Calculated properties

Cu₂SSe₃SnZn (space group Cm), (001) in-plane biaxial strain of +3% by PBE+D3 -> E_strained − E_unstrained 7.855 meV/atom, mean biaxial stress (tension positive) 1.946 GPa
B2 AlCo (space group Pm3̄m), -1% uniaxial strain parallel to [111] by EAM (force field) -> E_strained − E_unstrained 1.082 meV/atom, applied uniaxial stress (σ > 0 for tension) -3.215 GPa